NbCuNi₆ [Cmmm, No. 65] | MS0 | formation energy: 0.0 eV/atom